{"formula": "GdNi3Al2", "sg": "P6/mmm, No. 191", "xc": "r2SCAN", "bulk modulus B [GPa]": 133}
{"formula": "Ni2TaGa", "sg": "Fm-3m", "xc": "PBE", "bulk modulus B [GPa]": 194}
{"formula": "LiTi2B6", "sg": "P6/mmm, No. 191", "xc": "PBE", "bulk modulus B [GPa]": 207}
{"formula": "PdAu2Bi3", "sg": "P63/mcm, No. 193", "xc": "r2SCAN", "bulk modulus B [GPa]": 87}
{"formula": "CsAgHfTe3", "sg": "P21/m", "xc": "r²SCAN+rVV10", "bulk modulus B [GPa]": 26}
{"formula": "NbXeBr5", "sg": "P-1, No. 2", "xc": "r²SCAN+rVV10", "bulk modulus B [GPa]": 9}
{"formula": "SmZn3", "sg": "Pnma, No. 62", "xc": "PBE", "bulk modulus B [GPa]": 68}
{"formula": "Rb2TaBr6Cl", "sg": "Fd-3m", "xc": "r2SCAN", "bulk modulus B [GPa]": 10}
{"formula": "ilmenite-type ZnSiO3", "sg": "R-3", "xc": "r2SCAN", "bulk modulus B [GPa]": 215, "lab value": "bulk modulus 216 GPa (ilmenite, static compression XRD)"}
{"formula": "BaZrN2", "sg": "P4/nmm, No. 129", "xc": "r²SCAN+rVV10", "bulk modulus B [GPa]": 111}
{"formula": "Hg2Ti4N3", "sg": "P-3m1, No. 164", "xc": "r2SCAN", "bulk modulus B [GPa]": 164}
{"formula": "L12 MgAg3", "xc": "r2SCAN", "bulk modulus B [GPa]": 88}
{"formula": "ScSbTe", "sg": "P4/nmm, No. 129", "case": "spin polarization neglected", "xc": "r2SCAN", "bulk modulus B [GPa]": 68}
{"formula": "Rb2GeS3", "sg": "C2/m, No. 12", "xc": "r²SCAN+rVV10", "bulk modulus B [GPa]": 20}
{"formula": "FeBeB", "sg": "P4/nmm", "xc": "r2SCAN", "bulk modulus B [GPa]": 219}
{"formula": "PbF3", "sg": "P42/mcm, No. 132", "xc": "r2SCAN", "bulk modulus B [GPa]": 62}
{"formula": "Ti3SnV2S4", "sg": "P-6m2, No. 187", "case": "spin polarization neglected", "xc": "PBE", "bulk modulus B [GPa]": 135}
{"formula": "Tl3SbTeSe2", "sg": "Cm", "xc": "r²SCAN+rVV10", "bulk modulus B [GPa]": 22}
{"formula": "CsBeVO4", "sg": "F-43m, No. 216", "xc": "r²SCAN+rVV10", "bulk modulus B [GPa]": 99}
{"formula": "ordered Rb0.75Li0.25BeAs", "sg": "P21/m, No. 11", "xc": "r²SCAN+rVV10", "bulk modulus B [GPa]": 22}
{"formula": "GdMgAu2", "sg": "Fm-3m, No. 225", "xc": "PBE", "bulk modulus B [GPa]": 79}
{"formula": "YZnSi", "sg": "I-4m2, No. 119", "case": "spin polarization neglected", "xc": "r2SCAN", "bulk modulus B [GPa]": 93}
{"formula": "La3Ni2B14", "sg": "I4/mmm, No. 139", "xc": "r2SCAN", "bulk modulus B [GPa]": 175}
{"formula": "MnTiO4", "sg": "Cmmm, No. 65", "xc": "r²SCAN+U", "bulk modulus B [GPa]": 240}